{"formula": "pristine Rh(111)", "case": "surface Rh atom (bonded to 9 Rh, and to Cl of the adsorbate; 0.1 Å above the adsorbate-free surface's top heavy atom) beside intact adsorbed SiMe3Cl, coverage 1.01 per nm²", "xc": "RPBE ΔSCF on r2SCAN+rVV10 geometries", "remark": "its lab check passed, but had no case like this; at best metastable, as a reacted form is lower", "Rh 3d5/2 core-level binding energy relative to EF (calibrated against one experimental peak) [eV]": 306.90, "Rh 3d5/2 relative binding energy (substrate line set to zero) [eV]": -0.32}